DFT results

1. Hf2TiS6 (space group No. 12): r2SCAN + SOC (remark: The undoped crystal's own electrons and holes change the coefficient by 10 μV/K or more up to 10¹⁸ per cm³ at 600 K and up to 10¹⁹ at 900 K, and the second set's often at heavier doping and lower temperature too. Those values hang on the gap, and on giving electrons and holes the same relaxation time. r2SCAN usually makes a gap too narrow. HSE06 gives these bands a gap of 1.28 eV) intrinsic Seebeck coefficient along the direction of highest electrical conductivity at 600 K -432 μV/K, intrinsic Seebeck coefficient along the direction of highest electrical conductivity at 900 K -228 μV/K, Seebeck coefficient α without doping (second most conductive axis, T = 600 K) 627 μV/K, Seebeck coefficient α without doping (second most conductive axis, T = 900 K) 461 μV/K, thermoelectric power of the undoped crystal along its least conducting principal axis at 600 K 362 μV/K, thermoelectric power of the undoped crystal along its least conducting principal axis at 900 K 265 μV/K